Calculated properties

first transition state in the aqueous cleavage of the Si-O bond of Si(OH)2-O in the ring Si(OH)2O(SiH2O)2 (a cluster model of strained SiO2) by HF, 3 further explicit waters, etchant at 1 mol/L, associative path; at this point: Si-F forms and 2 H transfers | B3LYP-D4/C-PCM | Si–O distance to the leaving group 1.682 Å | abs(ν_imag) 170 1/cm | Si···F distance for the bond being formed 2.134 Å | entering group–reaction centre–leaving group angle 177 degrees
second transition state in the aqueous cleavage of the Si-O bond of Si(OH)3-OGe(OH)3 (a cluster model of SiGe's oxide) by water (helped by H3PO4), 3 further explicit waters, etchant at 1 mol/L, associative path; at this point: 2 H transfers | B3LYP-D4/C-PCM | Si–O distance to the leaving group 1.798 Å | abs(ν_imag) 323 1/cm
the third intermediate in the aqueous cleavage of the Si-O bond of Si(OSiH3)(OH)2-OSiH3 (a cluster model of SiO2) by water (helped by acetic acid), 3 further explicit waters, etchant at 1 mol/L, associative path; at this point: adduct | B3LYP-D4/C-PCM | Si–O distance to the leaving group 1.923 Å
first transition state in the aqueous cleavage of the Si-O bond of Si(NH2)(OH)2-OSiH3 (a cluster model of silicon oxynitride) by water (helped by H3PO4), 3 further explicit waters, etchant at 1 mol/L, associative path; at this point: Si-O forms | B3LYP-D4/C-PCM | Si–O distance to the leaving group 1.624 Å | abs(ν_imag) 139 1/cm | Si···O distance for the bond being formed 2.299 Å | entering group–reaction centre–leaving group angle 83 degrees
first transition state in the aqueous cleavage of the Si-O bond of Si(OSiH3)(OH)2-OSiH3 (a cluster model of SiO2) by HF with H3PO4, 3 further explicit waters, etchant at 1 mol/L, its parts already together, associative path; at this point: Si-F forms and H transfer | B3LYP-D4/C-PCM | Si–O distance to the leaving group 1.682 Å | abs(ν_imag) 162 1/cm | Si···F distance for the bond being formed 2.204 Å | entering group–reaction centre–leaving group angle 179 degrees
second transition state in the aqueous cleavage of the Si-O bond of SiF3-OSO2OH (a cluster model of SiO2 in sulfuric acid) by OH⁻, 3 further explicit waters, etchant at 1 mol/L, associative path; at this point: H transfer | B3LYP-D4/C-PCM | Si–O distance to the leaving group 1.684 Å | abs(ν_imag) 440 1/cm
the intermediate in the aqueous cleavage of the Si-O bond of Si(C2H5)(OH)2-OSiH3 (a cluster model of a low-k film or a silane's monolayer) by acid hydrolysis with H3O⁺, 3 further explicit waters, etchant at 1 mol/L, associative path; at this point: adduct | B3LYP-D4/C-PCM | Si–O distance to the leaving group 1.834 Å
first intermediate in the aqueous cleavage of the Si-O bond of Si(OH)3-OPO(OH)2 (a cluster model of phosphosilicate glass) by water, 3 further explicit waters, in pure water, associative path; at this point: adduct | B3LYP-D4/C-PCM | Si–O distance to the leaving group 1.751 Å
fourth transition state in the aqueous cleavage of the Si-O bond of SiF3-OSiH3 (a cluster model of SiO2) by HF2⁻, 3 further explicit waters, etchant at 1 mol/L, associative path; at this point: Si-O breaks | B3LYP-D4/C-PCM | Si–O distance to the leaving group 3.044 Å | abs(ν_imag) 59 1/cm
fifth transition state in the aqueous cleavage of the Si-O bond of Si(OSiH3)F2-OSiH3 (a cluster model of SiO2) by H2PO4⁻, 3 further explicit waters, etchant at 1 mol/L, associative path; at this point: Si-O breaks | B3LYP-D4/C-PCM | Si–O distance to the leaving group 2.525 Å | abs(ν_imag) 62 1/cm
second intermediate in the aqueous cleavage of the Si-O bond of SiF3-OGe(OH)3 (a cluster model of SiGe's oxide) by water (helped by H3PO4), 3 further explicit waters, etchant at 1 mol/L, associative path; at this point: adduct | B3LYP-D4/C-PCM | Si–O distance to the leaving group 1.719 Å
intermediate of the aqueous Si(OH)₂F-OSiH₃ + OH⁻ reaction (Si–O cleavage, SiO₂ cluster model), no further explicit waters, etchant at 1 mol/L, associative path; at this point: adduct | B3LYP-D4/C-PCM | Si–O distance to the leaving group 1.746 Å
fourth transition state in the aqueous cleavage of the Si-O bond of Si(OSiH3)(OH)2-OSiH3 (a cluster model of SiO2) by HF with H3O⁺, 3 further explicit waters, etchant at 1 mol/L, its parts already together, associative path; at this point: Si-O breaks | B3LYP-D4/C-PCM | Si–O distance to the leaving group 2.212 Å | abs(ν_imag) 118 1/cm
second transition state in the aqueous cleavage of the Si-O bond of Si(OH)3-OTi(OH)3 (a cluster model of a silicate of Ti) by HF with H3O⁺, 3 further explicit waters, etchant at 1 mol/L, its parts already together, associative path; at this point: H transfer | B3LYP-D4/C-PCM | Si–O distance to the leaving group 1.711 Å | abs(ν_imag) 527 1/cm
SiHCl₃ + HCOOH → SiCl₃OCHO + H₂ (gas-phase protonolysis) | ωB97X-D3(BJ) | length of the newly formed Si–O bond in the first product 1.66 Å | Si–O Mayer bond order in the first product (new bond) 1.15 | first product's Hirshfeld charge on silicon 0.41 e | length of the new H-H bond in the second product 0.76 Å | MBO of the newly formed H–H bond in the second product 1.00
third transition state in the aqueous cleavage of the Si-O bond of Si(OH)3-OB(OH)3⁻ (a cluster model of borosilicate glass) by water (helped by H3PO4), 3 further explicit waters, etchant at 1 mol/L, associative path; at this point: Si-O breaks | B3LYP-D4/C-PCM | Si–O distance to the leaving group 2.268 Å | abs(ν_imag) 138 1/cm